Simulation summary

Task: estimate the CCSD(T)//PBE0-D3(BJ) result for the gas-phase reaction [ZnH(OMe)]2 → 2 ZnH(OMe) (remark: not checked against measurements).
Answer: ΔH_diss at 298 K 185.3 kJ mol⁻¹

Q: What does r²SCAN+rVV10 give for Hf(NMe2)4 adsorbed on β-Si3N4(0001) with 6.0 F and 6.0 NH per nm² (coverage 0.67 per nm², intact)?
A: The Q_Bader(adsorbate), net is 0.05 e and the ΔE_vac on adsorption is -0.08 eV.

Task: estimate the rev-vdW-DF2 result for a single O-for-Mo substitution 2.4 Å under the terminating Si plane of Mo₃Si(110) (O relaxes off the site) (remark: this method missed its lab check on pure metals).
Answer: incorporation energy of O in place of Mo (vs. gaseous H₂O less H₂ for O, crystalline Mo for the removed atom) 2.43 eV and segregation energy E_seg with respect to the same type of site at a depth of 4.1 Å (negative if this site is favoured) -0.27 eV

Q: What does r2SCAN give for an O atom (bonded to 2 In and 1 Zn at 1.94 to 2.18 Å) in amorphous In-Ga-Zn oxide (In:Ga:Zn = 3:1:1) (defect-free, quenched sample 2) (remark: such values missed their lab check; a learned potential made the glass)?
A: The ¹⁷O quadrupolar coupling constant C_Q is 4.70 MHz and the η_Q is 0.35.

Task: estimate the rev-vdW-DF2 result for an adlayer of atomic B on Co(0001) (0.85 nm² cell) (remark: not checked against measurements).
Answer: ΔE_f per adsorbate at 1.2 nm^-2 vs. BH₃(g) and H₂(g), mean -0.46 eV

Q: What does PBEsol give for a rutile TiO₂ supercell (8 formula units) with 1 Ge substituting for Ti ((110) film clamped to the lattice of IrO2, space group Cm) (remark: not checked against measurements; for one orientation of the dopants)?
A: The lowest zone-centre optical mode frequency (24-atom cell, LO–TO splitting neglected) is 46 cm-1 and the max. optical phonon freq. at Γ (24-atom cell, no NAC) is 823 cm-1.

Q: What does r²SCAN+rVV10 give for polar o-ZrO₂ co-doped with cation-site Y (6.25%) and anion-site F (3.12%) (stress-free, one quasi-random Zr30Y2O62F2 cell, single domain, axis 1 the long one and 3 along the polarization as counted from fluorite) (remark: not checked against measurements)?
A: The piezoelectric stress constant e33 is -1.56 C/m2, the piezoelectric stress constant e31 is -1.55 C/m2, the piezoelectric stress constant e32 is -1.80 C/m2, the piezoelectric stress constant e15 is -0.25 C/m2 and the piezoelectric stress constant e24 is 0.70 C/m2.

Task: estimate the PBE0-D3(BJ)//ωB97X-D3(BJ) result for the gas-phase ion-pair formation e⁻ + Sn(tBu)(NMe2)3 → Sn(NMe2)3⁻ + tBu⁺ + e⁻ (remark: not checked against measurements).
Answer: thermochemical reaction threshold ΔE(0 K) 6.64 eV